First-principles data

Task: estimate the TASK result for an O-vacancy defect near the SiO2–4H-SiC(11-20) interface (3.0 Å into the amorphous SiO2 from interface 2, at a site bonded to 2 Si) (remark: one site in one model; shallow levels aren't counted).
Answer: stable charge state q for all Fermi levels in the 4H-SiC gap 0.00 e

Q: What does r²SCAN+rVV10 give for the band of the Si-H stretch of SiH bonded to three C (the lower in wavenumber of 2 such; 2 modes per cell) at the reacting site after the step Si-H* + HfCl4 → Si-HfCl3* + HCl on 4H-SiC(0001) with one Si–H bond at every outermost Si atom (1.0 nm² cell) (remark: not checked against measurements; the product may have lower forms)?
A: The absolute IR intensity A per cell (E-field perpendicular to the surface) is 110 km/mol.

Q: What does transition-state theory on r²SCAN+rVV10 give for the reaction [O]* + Mo(CO)6 → [O]Mo(CO)5* + CO at a full inhibitor layer of CF3COOH (bound by CF3COOH → C2OF3* + O* + ½ H2; 3.9 per nm²), less one molecule per cell, on clean Mo(110) (1.54 nm² cell, gas at 10 Pa) (remark: not checked against measurements; no saddle was found; the products lie above the transition state; with estimated vibrations)?
A: The log10 of the reactive sticking coefficient at 250 °C is -6.1.

Task: estimate the DFT-r2SCAN result for an O atom (bonded to 4 In; 2.34 Å from the defect) at interstitial H (charge -1; as a hydroxyl; nearest metals In at 2.5 Å, In at 2.5 Å, In at 2.6 Å, In at 2.8 Å and In at 2.8 Å) in amorphous In2O3 (remark: not checked against measurements; a learned potential made the glass; it may ionize in a larger cell; metals trap two of the electrons, and in HSE06 such forms are almost never as stable as charge +1; includes a lasting rearrangement of the glass; without the cell's charged background, about 0.2 eV higher per unit of positive charge; with the core hole its sign may differ).
Answer: initial-state O 1s core-level binding energy shift relative to the O average in the defect-free film 0.35 eV and ΔEB(O 1s, initial state) with respect to the same site in the defect-free cell -0.06 eV